crystal  space group  functional  remark  energy of mixing from PbTe and PbSe in the Cmcm structure [meV/atom]
Pb4TeSe3  C2/m  PET-OMAD-S (machine-learned potential)  doubtful: the cell and its end members may not have kept one structure  11.79
ordered PbTe₀.₅Se₀.₅  #51  r²SCAN-L  -  33.03